BaCa2O3 in P-3m1; DFT (r2SCAN); αV/3 at 300 K (r2SCAN, full QHA): 15.2 10⁻⁶/K; absolute ratio of negative- to positive-Grüneisen mode contributions to thermal expansion at 300 K, calculated with r²SCAN: 0.00 %